| Crystal | Symmetry | Case | Theory | Remark | Net spin on all the As atoms [electrons] | Net spin on all the Ge atoms [electrons] | Net spin on all the O atoms [electrons] | Net spin on all the Si atoms [electrons] |
|---|---|---|---|---|---|---|---|---|
| alpha-quartz SiO2 | P3221 | As on Si's site next to Ge on Si's site, charge 0, spin 1/2, about C1 symmetry | HSE06 | this charge is never the stable one | 0.36 | 0.00 | 0.63 | 0.01 |